First-principles data

Compound & Case & Theory & Remark & Calculated mean energy of the lowest impurity band in the gap (above the valence band edge) [eV] & Calculated bottom of the lowest impurity band in the gap (above the valence band edge) [eV] & Calculated top of the lowest impurity band in the gap (above the valence band edge) [eV] & Filling of the lowest impurity band in the gap [%] & Share on Ge of the lowest impurity band in the gap [%] & Share on Ge's neighbors of the lowest impurity band in the gap [%] \\
\hline
MgZnO$_2$ in space group Pmc2₁ with 3.12% Ge substitution on the Mg sublattice, 6.6×10²⁰ cm⁻³ & chemically ordered alloy, periodic neutral impurities, r2SCAN lattice of the undoped host, spin-orbit coupling neglected & r2SCAN & not checked against measurements & 0.21 & 0.12 & 0.30 & 100 & 0.0 & 20 \\